Computed values

MnAm2O2Se2 [P-4m2] | DFT (r2SCAN) | highest spin moment in any atom-centred sphere 5.38 μB
Ba2MnPuO6 [Fm-3m] | r2SCAN+U | Mn-projected spin moment magnitude from a calculation with spin-orbit coupling 2.80 μB | Pu-projected spin moment magnitude from a calculation with spin-orbit coupling 3.24 μB
AgPdO3 [Cmmm] | DFT (r2SCAN) | average net Bader charge per Ag atom 1.01 e | average net Bader charge per Pd atom 1.49 e | average net Bader charge per O atom -0.83 e
SrPdAuSi2 [I-4m2] | DFT (r2SCAN) | calculated E_gap 0.00 eV
Y3RuGe2 [Pnma] | DFT (r2SCAN) | Y 4d PDOS at EF (states/eV/Y atom) 0.52 | Ru 4d PDOS at EF (states/eV/Ru atom) 0.84 | Ge 4s PDOS at EF (states/eV/Ge atom) 0.011 | Ge 4p PDOS at EF (states/eV/Ge atom) 0.41
Cu4Au4In [I4/m] | DFT (r2SCAN) | ρλ along the worst axis 16.1 ×10⁻¹⁶ Ω m²
Ce9YO20 [P-1] | DFT (r2SCAN) | Ce 5d PDOS at EF (states/eV/Ce atom) 0.019 | Ce 4f PDOS at EF (states/eV/Ce atom) 0.16 | Y 4d PDOS at EF (states/eV/Y atom) 0.045 | O 2p PDOS at EF (states/eV/O atom) 0.68
Li3AtBr2 [Cc] | r2SCAN+rVV10 | electric field gradient Vzz at At -5.60 ×10²¹ V/m² | (Vxx − Vyy)/Vzz at the At site 0.23
CsTiBr4 [C2/c] | hybrid DFT (HSE06) | magnitude of the largest Ti magnetic moment within atomic spheres 0.86 μB
Ce2Ac2O7 [Fd-3m] | r2SCAN shifted to the HSE06 gap | threshold energy for direct absorption of 10 per micrometer 4.41 eV | direct-transition absorption coefficient α(589 nm) 0.00 per μm | ideal solar cell efficiency for a 0.5 μm thick absorber with direct absorption only 0.0 %
Ca6Ni2Sn [Immm] | DFT (r2SCAN) | ε2^inter(0.5 eV) 45 | ε2^inter(0.75 eV) 34 | ε2^inter(1 eV) 25 | ε2^inter(1.25 eV) 18 | ε2^inter(1.5 eV) 17 | ε2^inter(2 eV) 14
GaSbCl6 [P21/c] | r2SCAN+rVV10 | energy separation between the two highest valence bands 0.00 eV
Pd8Sn2B [Immm] | DFT (r2SCAN) | ε2^inter(3 eV) 9.8 | ε2^inter(5 eV) 5.9
HSCl7 [P-1] | r2SCAN+rVV10 | nearest-neighbour bond length d(H–Cl) 1.35 Å | nearest-neighbour bond length d(S–Cl) 2.01 Å | nearest-neighbour spacing d(Cl–Cl) 2.15 Å
La2AgCuO2Se2 [P-4m2] | DFT (r2SCAN) | average volume of silver atoms by Bader partitioning 18.9 Å³ | average volume of lanthanum atoms by Bader partitioning 19.6 Å³ | average volume of copper atoms by Bader partitioning 14.5 Å³ | average volume of oxygen atoms by Bader partitioning 13.2 Å³ | average volume of selenium atoms by Bader partitioning 27.2 Å³
Na2CaF4 [I41/amd] | DFT (r2SCAN) | F 2p PDOS per atom integrated over occupied states 5.8 | band center ε_2p − E_VBM of occupied F states -0.84 eV